First-principles data

Q: What does SevenNet-l3i5 (machine-learned potential) give for Cd4CaSe4Te (space group Cm)?
A: The shear modulus (Hill average) is 21.67 GPa, the Young's modulus (Hill average) is 57.30 GPa, the highest zone-centre vibration of the computed cell is 183.4 cm⁻¹, the Poisson's ratio (Hill average) is 0.322, the longitudinal speed of sound in a polycrystal is 3.682 km/s and the transverse speed of sound in a polycrystal is 1.887 km/s.

Q: What does PET-OMat-S (machine-learned potential) give for Zr4CuPdAs6 (space group I-42m)?
A: The shear modulus (Hill average) is 31.53 GPa, the Young's modulus (Hill average) is 86.44 GPa, the highest zone-centre vibration of the computed cell is 222.2 cm⁻¹, the energy of mixing from Zr2PdAs3 and Zr2CuAs3 in the P-4m2 structure is -2.532 meV/atom, the Poisson's ratio (Hill average) is 0.371 and the longitudinal speed of sound in a polycrystal is 4.623 km/s.

Q: What does GGA-PBEsol give for MgSc2Si2 (space group P4/mbm)?
A: The shear modulus (Hill average) is 66.20 GPa, the Young's modulus (Hill average) is 159.8 GPa, the elastic constant C11 is 167.5 GPa, the elastic constant C12 is 46.57 GPa, the elastic constant C13 is 67.53 GPa and the elastic constant C33 is 122.1 GPa.

Task: estimate the PET-OMat-S (machine-learned potential) result for Ti2N (space group P-3m1) (remark: doubtful: the cell is unstable against strain in DFT).
Answer: shear modulus (Hill average) 61.13 GPa, Young's modulus (Hill average) 162.9 GPa, elastic constant C11 327.4 GPa, elastic constant C12 79.97 GPa, elastic constant C13 79.28 GPa and elastic constant C33 325.4 GPa

Q: What does GGA-PBEsol give for CdAlBiS (space group R3m)?
A: The shear modulus (Hill average) is 19.02 GPa, the Young's modulus (Hill average) is 50.39 GPa, the elastic constant C11 is 78.08 GPa, the elastic constant C12 is 35.28 GPa, the elastic constant C13 is 29.34 GPa and the elastic constant C33 is 87.93 GPa.

Q: What does PET-MAD-S 1.6 (machine-learned potential) give for BaSiSe3 (space group C2/m)?
A: The shear modulus (Hill average) is 12.74 GPa, the Young's modulus (Hill average) is 33.08 GPa, the Poisson's ratio (Hill average) is 0.298, the longitudinal speed of sound in a polycrystal is 3.111 km/s, the transverse speed of sound in a polycrystal is 1.668 km/s and the elastic Debye temperature is 180.1 K.

Task: estimate the r²SCAN result for Bi2Fe2O7 (space group C2/m) (remark: doubtful).
Answer: shear modulus (Hill average) 32.30 GPa, Young's modulus (Hill average) 81.26 GPa, Poisson's ratio (Hill average) 0.258, longitudinal speed of sound in a polycrystal 3.926 km/s, transverse speed of sound in a polycrystal 2.242 km/s and elastic Debye temperature 300.3 K

Q: What does SevenNet-0 (machine-learned potential) give for Pt2AuZn (space group Pmm2)?
A: The shear modulus (Hill average) is 17.93 GPa, the Young's modulus (Hill average) is 51.95 GPa, the Poisson's ratio (Hill average) is 0.449, the longitudinal speed of sound in a polycrystal is 3.356 km/s, the transverse speed of sound in a polycrystal is 1.021 km/s and the elastic Debye temperature is 138.2 K.

Q: What does MACE-MPA-0 (machine-learned potential) give for Al3Co4Fe (space group P4/mmm)?
A: The shear modulus (Hill average) is 113.7 GPa, the Young's modulus (Hill average) is 283.9 GPa, the elastic constant C11 is 305.3 GPa, the elastic constant C12 is 134.9 GPa, the elastic constant C13 is 133.8 GPa and the elastic constant C33 is 280.4 GPa.

Task: estimate the MACE-MPA-0 (machine-learned potential) result for Be2SrP2 (space group I4/mmm).
Answer: shear modulus (Hill average) 26.41 GPa, Young's modulus (Hill average) 69.87 GPa, elastic constant C11 172.5 GPa, elastic constant C12 4.14 GPa, elastic constant C13 38.22 GPa and elastic constant C33 94.43 GPa

Q: What does MACE-MPA-0 (machine-learned potential) give for Rh2RuTa (space group P4/mmm)?
A: The shear modulus (Hill average) is 146.7 GPa, the Young's modulus (Hill average) is 375.5 GPa, the elastic constant C11 is 424.9 GPa, the elastic constant C12 is 229.0 GPa, the elastic constant C13 is 201.9 GPa and the elastic constant C33 is 442.2 GPa.

Q: What does MACE-MPA-0+D3(BJ) (machine-learned potential) give for Li2TeI3Br3 (space group Cm)?
A: The shear modulus (Hill average) is 6.93 GPa, the Young's modulus (Hill average) is 17.61 GPa, the highest zone-centre vibration of the computed cell is 266.3 cm⁻¹, the energy of mixing from Li2TeI6 and Li2TeBr6 in the P-31m structure is 5.911 meV/atom and the Poisson's ratio (Hill average) is 0.271.

Task: estimate the PET-OMat-S (machine-learned potential) result for Cu3AlNi2O6 (space group C2/m).
Answer: shear modulus (Hill average) 54.37 GPa, Young's modulus (Hill average) 144.4 GPa, highest zone-centre vibration of the computed cell 699.2 cm⁻¹, energy of mixing from CuNiO2 and CuAlO2 in the R-3m structure -13.44 meV/atom, Poisson's ratio (Hill average) 0.328 and longitudinal speed of sound in a polycrystal 6.204 km/s

Task: estimate the MACE-MPA-0 (machine-learned potential) result for NbV2Mn3Al6 (space group Imm2).
Answer: shear modulus (Hill average) 40.12 GPa, Young's modulus (Hill average) 110.1 GPa, highest zone-centre vibration of the computed cell 424.2 cm⁻¹, energy of mixing from VMnAl2 and NbMnAl2 in the F-43m structure 2.236 meV/atom, Poisson's ratio (Hill average) 0.372 and longitudinal speed of sound in a polycrystal 6.021 km/s

Task: estimate the MACE-MPA-0 (machine-learned potential) result for CuMn2Y (space group R3m).
Answer: shear modulus (Hill average) 40.44 GPa, Young's modulus (Hill average) 104.3 GPa, elastic constant C11 149.8 GPa, elastic constant C12 59.51 GPa, elastic constant C13 50.19 GPa and elastic constant C33 127.0 GPa

Q: What does GGA-PBEsol give for CuTi3 (space group Pm-3n)?
A: The shear modulus (Hill average) is 59.62 GPa, the Young's modulus (Hill average) is 155.6 GPa, the elastic constant C11 is 236.9 GPa, the elastic constant C12 is 80.53 GPa, the elastic constant C44 is 49.68 GPa and the Poisson's ratio (Hill average) is 0.304.